Calculated properties

- diamond-cubic germanium in #227, Fe in an interstitial position (Fe_{i}), at the measured lattice, charge +1, spin 3/2, about C3v symmetry, nucleus: Ge with 4 Ge at 2.44 to 2.45 Å, 4.75 Å from the atom with the most spin, mean of 3 alike: DD-PBE0 on HSE06 geometries (remark: the isotropic part lacks core polarization) isotropic ⁷³Ge hyperfine constant -1.68 MHz, ⁷³Ge axial hyperfine parameter b (defined by A∥ = a + 2b) -0.17 MHz